DFT results

crystal  symmetry  case  theory  remark  electron band mass [m_0]
GeN8Si2Sn3  Pm  (001) in-plane biaxial strain of +3%, no out-of-plane cell relaxation  DFT-PBEsol  -  0.21
CdSSe4  Pmn21  +1.6% axial strain along [100] at fixed cross-section  PBE+D3(BJ)  doubtful  0.97